First-principles data

Calculations on bismuth incorporated on the gallium sublattice (Bi_Ga) in beta-gallia (most stable geometry for each charge state) with HSE06 (remark: not checked against measurements) yield a lowest eigenvalue of the elastic dipole tensor in charge state 0 (positive for lattice expansion) of 17.4 eV, an intermediate eigenvalue of the elastic dipole tensor in charge state 0 (positive for lattice expansion) of 18.5 eV and a highest principal component of the elastic dipole tensor, P_max (charge state 0, positive for expansion of the host) of 22.5 eV.

With scalar-relativistic CCSD(T), we obtain for the Mn + Rb system (two neutral atoms in free space) (lowest-energy electronic solution found, vs. two non-interacting atoms) (remark: not checked against measurements) an interatomic potential at 0.8 Å of 308.9 eV, an interatomic potential at 0.9 Å of 187.3 eV, an interatomic potential at 1 Å of 119.7 eV, an interatomic potential at 1.1 Å of 77.47 eV, an interatomic potential at 1.2 Å of 51.27 eV and an interatomic potential at 1.3 Å of 34.46 eV.

With PBEsol, we obtain for Y-doped anatase TiO2 with 2 Y substituting for Ti and 1 oxygen vacancy per 16 formula units (most stable of the configurations tested, unstressed, P1 space group, axes in the ideal anatase setting with a ≤ b) (remark: not checked against measurements; the anatase cell is probably only metastable) a lattice parameter a of 3.801 Å, a unit-cell dimension b of 3.808 Å, a c of 9.912 Å, a V/Z of 35.87 Å3 and a largest cell-angle deviation Δθ_max from 90° of 0.1 degrees.

Calculations on the gas-phase reaction BH3(NH2Me) → BH3 + MeNH2 with a collision-limit estimate on ωB97M-V//PBE0-D3(BJ) (remark: not checked against measurements) yield an upper-bound log10 k(p→∞) at 200 °C, with k in s⁻¹ of 2.5, an upper-bound log10 k(p→∞) at 300 °C, with k in s⁻¹ of 5.1 and an upper-bound log10 k(p→∞) at 400 °C, with k in s⁻¹ of 7.0.

With ωB97M-V/SMD//B3LYP-D4, we obtain for the aqueous cleavage of the Si-Si bond of Si(OH)3-SiH3 (a cluster model of silicon) by OH⁻ with N(CH3)4⁺ (3 further explicit waters, etchant at 1 mol/L, its parts already together, associative path) (remark: this method missed its lab check) a Gibbs free energy change from the separated reactants to the product complex at 25 °C of -130.3 kJ mol⁻¹.

With HSE06 at r2SCAN's lattice, we obtain for a magnesium–nitrogen defect pair (Mg_Si–N_C) in 4H-silicon carbide (4H polytype, charge -1, Cs symmetry, local vibrational mode: the 2nd highest of 2, in a phonon gap) (remark: its lab check passed, but had no case like this) a harmonic vibrational frequency of 718 cm-1.

With HSE06 on r2SCAN+rVV10 geometries, we obtain for aluminum and silicon co-doped monoclinic Hf0.5Zr0.5O2 (P21/c) on 12.5% and 6.25% of cation sites respectively, with 3.12% of O sites vacant for charge compensation (zero stress, one Hf13Zr13Al4Si2O62 special quasirandom structure (SQS)) (remark: not checked against measurements) a calculated band gap (counting any defect levels) of 5.47 eV.

With harmonic transition-state theory on r2SCAN+rVV10//rev-vdW-DF2, we obtain for SiH3SiHSiH3(ads) → SiH3SiH(ads) + SiH3(ads) on TaSi2(10-12) with Si termination (remark: the same calculation in rev-vdW-DF2 missed its lab check on barriers; an adsorbate has partly split; the saddle has no imaginary mode on a rigid slab; the saddle is mainly another motion than the bond's breaking; further bonds break past the saddle) a log10(kf/s⁻¹) at 200 °C of 10.2, a log10(kf/s⁻¹) at 300 °C of 10.6 and a log10(kf/s⁻¹) at 400 °C of 10.9.

With transition-state theory with Eckart tunneling on PW6B95-D3(BJ)//ωB97X-D3(BJ), we obtain for the gas-phase reaction WF6 + Si(OOH)(OSiH3)3 → W(OOSi(OSiH3)3)F5 + HF (second reactant: a molecular model of a hydroperoxide; surface modeled: silica) (remark: not checked against measurements) a log10(k∞/cm³ molecule⁻¹ s⁻¹) at 100 °C of -26.2, a log10(k∞/cm³ molecule⁻¹ s⁻¹) at 200 °C of -24.1, a log10(k∞/cm³ molecule⁻¹ s⁻¹) at 300 °C of -22.7 and a log10(k∞/cm³ molecule⁻¹ s⁻¹) at 400 °C of -21.7.

Calculations on the gas-phase reaction CdH → Cd + H with a collision-limit estimate on ωB97M-V//PBE0-D3(BJ) (remark: not checked against measurements) yield an upper-bound log10 k(p→∞) at 200 °C, with k in s⁻¹ of 4.9, an upper-bound log10 k(p→∞) at 300 °C, with k in s⁻¹ of 6.6 and an upper-bound log10 k(p→∞) at 400 °C, with k in s⁻¹ of 7.7.

Calculations on ruthenium incorporated on the aluminum sublattice (Ru_Al) in NiAl (nickel monoaluminide) in Pm-3m with r2SCAN (remark: not checked against measurements) yield a defect formation energy of dissolved Ru, chemical potentials fixed by bulk Ru and bulk Al of 2.23 eV.

Calculations on an In atom (neighbours O at 2.07, 2.11, 2.13, 2.16 and 2.39 Å; H at 2.43 Å; nearest metal Zn at 2.99 Å; 2.43 Å from the defect) at interstitial H (charge 0; as H on metal; nearest metals Zn at 1.7 Å, In at 2.1 Å, In at 2.4 Å, In at 3.0 Å and In at 3.3 Å) in a-InZnO (In:Zn = 1:1) with HSE06 on r2SCAN geometries (remark: a learned potential made the glass; the structure isn't a minimum in HSE06; this method's Ga and In couplings were 30 to 70% too small in two measured radicals; the isotropic part lacks core polarization; this form is never the stable one in HSE06) yield an isotropic part of the ¹¹⁵In hyperfine tensor of -86.6 MHz, a ¹¹⁵In A-tensor principal value (smallest by absolute value) of -84.1 MHz, an A_mid(¹¹⁵In) (hyperfine principal value of intermediate magnitude) of -85.8 MHz and a ¹¹⁵In hyperfine coupling tensor principal component (largest in magnitude) of -90.0 MHz.

With r2SCAN, we obtain for heavily titanium-doped SnO2 (P42/mnm) with 3.12% tin-site substitution (8.6×10²⁰ cm⁻³) (neutral dopants in a periodic supercell, undoped r2SCAN lattice parameters, without SOC) (remark: not checked against measurements) a VBM shift upon doping, with host-core alignment of 0.026 eV, a VBM spectral weight of 99 %, a Ti contribution to the valence band maximum of 0.0 %, a shift of the conduction band minimum on doping, referenced to the host atomic cores of 0.108 eV, a fraction of spectral weight preserved at the conduction band edge of 96 % and an atom-projected weight of Ti at the conduction band edge EC of 0.6 %.

With r2SCAN+rVV10, we obtain for a zb-Al0.75Sc0.25N supercell whose cation sublattice is 4.17% magnesium and whose anion sublattice is 4.17% oxygen (zero stress, one Al34Sc12Mg2N46O2 special quasirandom structure (SQS)) a mean qB(Al) of 2.48 e, a mean qB(Sc) of 1.87 e, a mean qB(Mg) of 1.69 e, a mean qB(N) of -2.33 e and a mean qB(O) of -1.59 e.

Calculations on the reaction Mo(CO)6 → Mo(CO)5* + CO at a full inhibitor layer of methanethiol (bound by MeSH + OH* → CH3S* + H2O; 4.5 per nm²), less one molecule per cell, on a-Al2O3 (7.2 OH/nm²) (1.11 nm² supercell) with ωB97M-V//r2SCAN+rVV10 (remark: not checked against measurements; one patch of a glass that a learned potential made; the slab has a lower form) yield a net reaction energy with reactants and products at infinite separation of 0.43 eV.

With RPBE//rev-vdW-DF2, we obtain for the reaction AlF* + H* → Al* + HF* on Rh(211) (remark: the top lies below the separated reactants or products) an activation barrier from reactants adsorbed at infinite separation of 1.86 eV.

Calculations on the etch step *MoO + *O → MoO2(g) (the Mo is an adatom, and takes O from the terrace) on Mo(110) with 3.6 O per nm² on its terrace (1.12 nm² cell) with r2SCAN+rVV10 (remark: not checked against measurements; the open-shell product is less sure) yield a max_(i<j) (Ej − Ei) along the reaction path, including desorption of 6.60 eV.

Calculations on the aqueous conversion of [SiO(OH)3]⁻ (tetrahedral, singlet) to [Si(OH)5]⁻ (trigonal bipyramidal, singlet) (atom balance closed with H2O(liq)) with LC-ωPBE-D3(BJ)/SMD//B3LYP-D4 with no outer waters (remark: not checked against measurements) yield a standard Gibbs energy change at 25 °C of 17.8 kJ mol⁻¹.

With one-shot HSE06 on r2SCAN+rVV10 orbitals and geometries, we obtain for a wurtzite ZnO (11-20) slab model (space group P63mc, 10 cation layers, no substrate) (1 × (2 N replacing 3 O) per surface in a 29 Å² cell) (remark: this method missed its lab check; the k-mesh can miss a band edge) an ionisation energy from the bulk band edge (mean of both faces) of 6.51 eV.

With rev-vdW-DF2, we obtain for the SiH2Cl2/NiSi(111) adsorption system (Ni/Si-terminated, precovered with 2.6 Si atoms nm⁻²) (surface cell area 1.16 nm²) a net charge of the adsorbed species by Bader analysis of -0.04 e, a Δφ on adsorption of -0.21 eV and a highest-frequency harmonic mode of the adsorbate of 2211 cm-1.

With optB88-vdW//rev-vdW-DF2, we obtain for the dissociation of adsorbed AlClF2 into adsorbed AlClF and F on the Al/Rh-terminated RhAl(110) surface (remark: the same calculation in rev-vdW-DF2 missed its lab check) an activation energy from the adsorbed reactant of 0.59 eV and an Ea,app (from the gas-phase reactant) of -1.46 eV.

Calculations on O atom loss from gaseous HfOCl to form HfCl with B2GP-PLYP-D3(BJ)//ωB97X-D3(BJ) (remark: not checked against measurements; spin-contaminated) yield a bond dissociation energy (BDE) at 0 K of 7.66 eV.

With r2SCAN, we obtain for a tin–carbon defect pair (Sn_Si–C_i) in Si (silicon) (charge 0, Cs symmetry, local vibrational mode: the 2nd highest of 3) a ¹²C→¹³C isotope shift of the harmonic frequency for the defect's C atom of -25.3 cm-1 and a harmonic frequency shift on substituting ³⁰Si for ²⁸Si at a neighboring site 1.74 Å from the defect C atom of -5.4 cm-1.

With r2SCAN, we obtain for interstitial Na in α-quartz SiO2 in P3221 (remark: a lower state may be missing) a no. of unpaired electrons for defect charge +1 of 0.0 and a no. of unpaired electrons for defect charge 0 of 1.

Calculations on germanium incorporated on the aluminum sublattice (Ge_Al) in AlN (aluminum nitride) (spin state with total moment 1 μB for defect charge 0 and 0 μB for defect charge -1) with DD-r2SCAN + one-dimensional multiphonon theory with HSE06 coupling (remark: one charge is never the lowest (negative U); one vibration describes it poorly; near or past the s-wave limit, so it only shows fast capture; depends on where the coupling is taken; such values missed their lab check badly, and real capture can be far faster) yield a σn(T = 300 K) for direct multiphonon capture of an electron at a defect of charge 0 of 2.6e-13 cm².

Calculations on germanium incorporated on the titanium sublattice (Ge_Ti) in anatase (titania) (charge +1, spin 1/2, about Cs symmetry, nucleus: Ti with 6 O at 1.87 to 2.30 Å, 2.3 Å from the atom with the most spin) with HSE06 yield a p-projected spin magnetization within the atom's PAW sphere of -0.002 electrons and a d contribution to the site's PAW-sphere spin magnetisation of -0.008 electrons.

With HSE06, we obtain for a Si dangling bond bonded to three C atoms near the interface between nitrided SiO2 and the polar faces of 4H-SiC (0.7 Å into the 4H-SiC from interface 1, the Si face, (0001), of 4H-SiC against nitrided SiO2, total charge +1, reaction: Si-H → bare Si + H in a nearby bond) (remark: one path at one site in one model; this method missed its lab check) an energy of the transition state relative to the neutral passivated site alone and a hole at the valence edge of 4H-SiC of 2.42 eV and an energy of the final state relative to the neutral passivated site alone and a hole at the valence edge of 4H-SiC of 2.34 eV.

With ωB97X-D3(BJ), we obtain for gaseous BH3(NHMe2)⁺ (doublet, cation of: (dimethylamine)trihydridoboron) a max. bond angle H-B-N of 119 degrees.

Calculations on a rhodium interstitial defect (Rh_i) in monoclinic hafnium dioxide (spin state with total moment 1 μB for defect charge +4 and 0 μB for defect charge +3) with HISS (remark: an unsure charge correction; the host also self-traps holes; such barriers missed their lab check, and real ones can be far lower) yield a classical barrier for hole capture at charge state +3 (configuration-coordinate diagram) of 0.05 eV and an Eb (Marcus), hole capture, q = +3 of 0.05 eV.

Calculations on single V atom on freestanding pristine monolayer 1H-NbS2 (landing site, 48 atoms in the sheet supercell) with rev-vdW-DF2 yield a work function of the face carrying the atom of 5.60 eV.

With rev-vdW-DF2, we obtain for Co(CO) adsorbed on Co/Si-terminated CoSi(100) a net charge of the adsorbed species by Bader analysis of -0.52 e, a work-function difference between the surface with and without the adsorbate, one adsorbate per 1.17 nm² of 0.18 eV and a highest-frequency harmonic mode of the adsorbate of 1811 cm-1.

Calculations on interstitial H in amorphous In-Ga-Zn-O with an In:Ga:Zn atomic ratio of 10:1:1 (averaged across sites) with DD-PBE0 (remark: a learned potential made the glass; not checked against measurements; some of its traps are shallow in r2SCAN, and may ionise in a larger cell) yield an energy of a hydroxyl with two nearby trapped electrons relative to the hydride in charge state -1 of -0.36 eV.